DFT results

- MgLi2SiSe4 [Pmn21]: DD-r2SCANH calculated bandgap energy 4.3 eV
- Sr2AlNbO6 [#225], (110)-plane biaxial strain: +1%: DFT-LDA calculated bandgap energy 3.0 eV
- wurtzite BeO [#186], applied [11-20]–[0001] shear of +5.4%: LMBJ calculated bandgap energy 9.6 eV [measured: unstrained BeO (P63mc): band gap = 10.59 eV (ground-state structure, not zinc-blende)]
- AlBr2I [#2]: DFT (r2SCAN) calculated bandgap energy 4.2 eV